Q: What does TASK give for near-interface V_O, monoclinic ZrO2(001) on amorphous SiO2 (site in the amorphous SiO2 film, 1.9 Å off interface 2, CN = 2 (Si)) (remark: one site in one model; not converged with the cell's size; the same calculation in HSE06 missed its lab check)?
A: The (+2/0) charge transition level above the VBM of monoclinic ZrO2 is 1.99 eV.